Simulation summary

| Compound | Space group | Method | Result | expt. |
|---|---|---|---|---|
| Y2IrSi | P21/m | r2SCAN | worst-axis ρ0λ 30.4 ×10⁻¹⁶ Ω m² | - |
| ferroelectric LiNbO3 | R3c | r2SCAN | calculated E_gap 4.00 eV | band gap 4.0 eV (approximate value) |